Calculated properties

Within r2SCAN+rVV10, a Ta atom (in Cl4Ta; bonded to 4 Cl, and to 2 O of the surface) of reacted TaCl5 (split into Cl4Ta (on Hf and O) and Cl (on Hf)) on pristine monoclinic HfO2(001) (at a coverage of 0.95/nm²) (remark: the surface is metastable, as it has a lower form; other products may be lower) is found to have a d_min(Ta–Cl) of 2.31 angstrom, a distance from Ta to its farthest bonded Cl neighbor of 2.48 angstrom, a length of the shortest bond from tantalum to surface oxygen of 1.92 angstrom, a maximum Ta–O bond distance to the substrate of 2.03 angstrom and a height along the surface normal, measured from the adsorbate-free slab's topmost heavy atom of 1.7 angstrom.
the loss of one H atom from adsorbed CH3CH2I to the Mo(110) surface, leaving CH2CH2I* and H*, at a chlorine precoverage of 8.9 atoms per nm² (slab cell with a surface area of 1.12 nm²) was studied in r2SCAN+rVV10//rev-vdW-DF2 (remark: the same calculation in rev-vdW-DF2 missed its lab check on clean surfaces' barriers; the layer rearranges into a higher form than its reference, and a lower one may exist; the barrier may be too high, as the path starts above the reactants' lowest state), where its reverse activation barrier from the separately adsorbed products equals 0.59 eV.
Within rev-vdW-DF2, the reaction Ru(CH2CHCH2)2(cod)* → Ru(cyclo[CCH2CH2CHCHCH2CH2CH])(CH2CHCH2)2* + H* on Ru(0001) precovered with 7.5 NH per nm² (1.59 nm² cell, cod: 1,5-cyclooctadiene) (remark: the layer has a lower arrangement that the search missed) is found to have a TS C···H distance (bond cleavage) of 1.81 angstrom, an abs(ν_imag) at the TS, rigid slab of 716 cm⁻¹, a transition-state net Bader charge of the adsorbate of -0.34 e and a ZPE correction to Ea,fwd of -0.26 eV.
Substitutional V on the Si site at the Si-core 90° Shockley partial in the basal plane of hexagonal silicon carbide (SiC) [P63mc, no. 186] (4H polytype, Burgers vector 1/3⟨1-100⟩, line along ⟨11-20⟩, glide plane (0001), core structure: glide set, with the single-period reconstruction, one defect per 12.3 Å of line) was studied in dielectric-dependent r2SCAN hybrid on r2SCAN geometries (remark: the same calculation in r2SCAN missed its lab check in Si), where its dislocation binding energy of the defect with charge 0, positive if attractive equals 1.00 eV.
Within optB88-vdW//rev-vdW-DF2, the reaction 5/2 HfSi(s) + SiHCl3(g) → 7/4 HfSi2(s) + 3/4 HfCl4(g) + 1/2 H2(g) (remark: this method missed its lab check, putting depositions too far uphill) is found to have a ΔE_rxn (electronic) of -0.93 eV, a reaction free energy ΔG(T = 200 °C, pi = 1 bar for each gas) of -1.14 eV, a reaction free energy ΔG(T = 300 °C, pi = 1 bar for each gas) of -1.17 eV and a reaction free energy ΔG(T = 400 °C, pi = 1 bar for each gas) of -1.21 eV.
Within binary-encounter-Bethe (BEB) theory on G0W0 levels//ωB97X-D3(BJ), gaseous MoCl3(PMe3)2 (name: trichlorobis(trimethylphosphine)molybdenum) (remark: not checked against measurements) is found to have a Maxwellian electron-impact ionization rate coefficient at Te = 2 eV of 2e-15 m³/s, a Maxwellian electron-impact ionization rate coefficient at Te = 3 eV of 1.3e-14 m³/s, a Maxwellian electron-impact ionization rate coefficient at Te = 5 eV of 7.5e-14 m³/s and a Maxwellian electron-impact ionization rate coefficient at Te = 10 eV of 3.5e-13 m³/s.
thermal ALD of ZrAl3 on Al-terminated D023-ZrAl3(110) from Zr(N(CH3)2)4, then AlCl3, then H2 (doses: 10 Pa for 2 s then 100 Pa for 10 s then 100 Pa for 10 s, with 5 s purges) was studied in a mean-field microkinetic model on optB88-vdW//rev-vdW-DF2 (worse than guessing on published processes) (remark: this model missed its lab check; growth from the precursor alone may be false; the model has no sink for the precursor's carbon, so any that stays limits growth; some by-products' volatility is assumed; saturation is unsure, as dense layers rebuild the surface; no growth of ZrAl3, with solid ZrN favoured; that may be false, as this functional puts deposition too far uphill), where its net Al GPC at 100 °C equals -0.016 atoms/nm² and its net Zr GPC at 100 °C equals 0.0094 atoms/nm².
H2* → 2 H* on Al/Sc-terminated Al3Sc(111) with 8.6 Cl atoms per nm² preadsorbed (slab cell with a surface area of 1.16 nm²) was studied in harmonic transition-state theory on rev-vdW-DF2 (remark: this method missed its lab check on clean surfaces' barriers), where its log10 kf(200 °C) in s⁻¹ equals 4.5, its log10 kf(300 °C) in s⁻¹ equals 5.3, its log10 kf(400 °C) in s⁻¹ equals 5.9, its log10 of the site-normalized backward rate constant in s⁻¹ at unit coverages, 300 °C equals 4.4 and its log10(reaction probability per collision from the gas) at 300 °C, site blocking by the layer ignored equals -6.0.